Crystal, Symmetry, System, Theory, Result
tetragonal PbSnNa2I6, P4/mmm, 1.5 GPa, PBE+D3(BJ), calculated band gap 0.19 eV
In2SeS, -, sheet, DFT-LDA, a-axis lattice constant 3.880 Å; mean nearest-neighbour distance 2.558 Å; thickness between the outermost atoms 5.207 Å